{"compound": "zinc-blende SiC", "system": "Fe_Si, 3C polytype, charge +2, spin 1, about Td symmetry, nucleus: Si with 4 C at 1.88 to 1.90 Å, 6.17 Å from the atom with the most spin, mean of 12 alike", "method": "HSE06", "remark": "may be spin-contaminated; the isotropic part lacks core polarization", "²⁹Si isotropic hyperfine coupling constant [MHz]": -1.14, "silicon-29 dipolar hyperfine coupling constant (A∥ − A_iso)/2 [MHz]": 0.11}
{"compound": "Si", "system": "(Mn_i–Ga_Si) defect complex, charge +1, spin 5/2, about C3v symmetry, nucleus: Si with 4 Si at 2.35 to 2.36 Å, 4.48 Å from the atom with the most spin, mean of 6 alike", "method": "HSE06", "remark": "the isotropic part lacks core polarization", "²⁹Si isotropic hyperfine coupling constant [MHz]": -1.24, "silicon-29 dipolar hyperfine coupling constant (A∥ − A_iso)/2 [MHz]": -0.24}